Calculated properties

Compound, Space group, Case, Functional, Result
Ag3PdLa4, "P4/mmm, tetragonal", -, DFT (PBEsol), lowest zone-centre optic mode frequency (negative when imaginary) 27.45 1/cm
AgPtTi4, "P4/mmm, tetragonal", -, PET-OMat-S (machine-learned potential), mean atomic volume 16.9 Å³ per atom
ZnPd3Al2, "P4/mmm, tetragonal", fixed Mg2Pd3Zn cell, N12, lowest zone-centre optic mode frequency (negative when imaginary) 65.08 1/cm
Ta2VMo3, P4/mmm, -, LAK, mean atomic volume 16.6 Å³ per atom
In2Al2PAs3, P3m1, -, HSE12+SOC, theoretical minimum direct band gap 1.383 eV
Pb2Ge2STe3, R3m, "+3.6% biaxial strain in the (0001) plane, other dimensions held", hybrid DFT (HSE06), theoretical energy band gap 1.32 eV
IrNaCs2Cl6, "Fm-3m, cubic", uniaxial strain ∥ [110]: +1.6%, r²SCANh, theoretical energy band gap 2.81 eV
Y6C3SeS2, "C2/m, monoclinic", -, SevenNet-l3i5 (machine-learned potential), G_VRH 63.63 GPa; isotropic Young's modulus in the Voigt–Reuss–Hill (VRH) scheme 158.6 GPa; highest Γ-point phonon frequency of the simulation cell 422.3 1/cm; mixing enthalpy with respect to R-3m Y2CS and R-3m Y2CSe 6.759 meV per atom; Poisson's ratio νH in the Hill approximation 0.246; isotropic aggregate VP 6.098 km s⁻¹